Calculations on interstitial H in NbB2 in P6/mmm (under 1 bar of H2, if no compound forms) with PBEsol on rescaled r2SCAN geometries (remark: not checked against measurements; the real crystal is probably full of vacancies, unlike this ideal one) yield a log10 of the solubility in H atoms per host atom (100 °C) of -32.4, a log10 of the solubility in H atoms per host atom (400 °C) of -19.5 and a log10 of the solubility in H atoms per host atom (800 °C) of -13.6.